Calculated properties

Nb₂O₅ in the amorphous state, reaction Nb-O + HBr → Nb-Br + H-O of one molecule with one Nb-O bond, one 2.01 Å bond taken as typical, in a 141° Nb–O–Nb linkage with 5 O on the attacked Nb and 2 Nb on the leaving-group O, once the product has formed / r2SCAN+rVV10 (remark: a learned potential made the glass; other bonds change too; the molecule splits at another bond first; the attacked bond doesn't fully break) / distance from the attacked Nb to the leaving O 2.39 Å / distance from the attacked Nb to the molecule's Br 2.81 Å / distance from the molecule's Br to the transferred H 4.83 Å / distance from the leaving O to the transferred H 0.97 Å